DFT results

## Na3Ba2Si2 [Cmmm]
r²SCAN results
shear modulus μ: 10 GPa
Young's modulus E: 25 GPa

## Sr3Ga3SbSi2O14 [P321]
HSE06 results
total magnetic moment per atom: 0.00 μ_B/atom